Calculated properties

According to DFT (r2SCAN), VMnSr₂O₅ [Ima2] has a net magnetic moment of 0.7 μB/atom.
According to DFT (PBE), C15 YFe2 [Fd-3m] has a net magnetic moment of 1.1 μB/atom. In experiments on YFe2 (Fd-3m), the saturation moment per atom is 0.967 μB (0 K).